Computed values

Task: estimate the LDA result for Lu₂ScNb (Pmm2).
Answer: formation energy 0.17 eV atom⁻¹